Calculated properties

According to r2SCAN meta-GGA, the Si_{Ga}–V_{Ga} center in zinc-blende gallium arsenide (charge state 0, Cs symmetry) (remark: the ground state's spin is unsure) has a mean Si–As distance over 4 neighbors of the defect Si atom in a 64-site cell with one k-point of 2.400 angstrom and a total spin magnetic moment of 2 μ_B.

According to HSE06 at r2SCAN's lattice, Si on Ga's site next to Zn on Ga's site in CuAu-I ordered InGaAs2 (P-4m2) (In and Ga in alternate (001) planes (the real alloy is mostly random), charge 0, Cs symmetry) has a mean Si–As distance over 4 neighbors of the defect Si atom in a 64-site cell with one k-point of 2.404 angstrom.